Q: What does r²SCAN molecular dynamics give for a recoil event initiated on the aluminum sublattice of AlAs (space group No. 216) (primary knock-on atom with 4 bonds to As, initial kinetic energy 9.95 eV, directed along [0.34 0.92 -1], 49° from head-on with a bonded neighbor, aimed 1.0 Å wide of the Al atom 3.9 Å ahead, one 144-atom simulation at 0 K)?
A: The final number of aluminum vacancies (V_Al) is 1, the final number of arsenic vacancies (V_As) is 0.00, the final count of defect atoms (interstitials + shifted atoms + antisites) is 1, the N_repl (same-species replacements) is 0.00 and the distance between the initial and final positions of the primary knock-on atom (PKA) is 4.8 Å.